- interstitial Cu near the interface of SiO2 on Si3N4, 0.5 Å into the amorphous SiO2 from interface 2, bonded to 2 N + 2 O at charge +2, bonded to 1 N + 1 O + 2 Si at charge -1: HSE (remark: one site in one model; a metastable level; its depth differs with its charge; this method missed its lab check) thermodynamic charge-state transition energy (+1/0) measured from the valence band top of amorphous Si$_3$N$_4$ 3.37 eV, thermodynamic transition level (+1/0), energy below the conduction band minimum of amorphous Si$_3$N$_4$ 1.07 eV, thermodynamic charge-state transition energy (+1/0) measured from the valence band top of amorphous SiO$_2$ 5.71 eV, thermodynamic transition level (+1/0), energy below the conduction band minimum of amorphous SiO$_2$ 1.77 eV